[r2SCAN+rVV10 shifted to the HSE06 gap] GaSbI (space group C2/m): zero-frequency electronic refractive index = 2.88, optical dielectric constant = 8.32, real refractive index (589 nm) = 3.52, birefringence Δn at long wavelengths = 0.416, optical birefringence at 589 nm = 1.317, E_onset (direct absorption, α = 1/μm) = 1.47 eV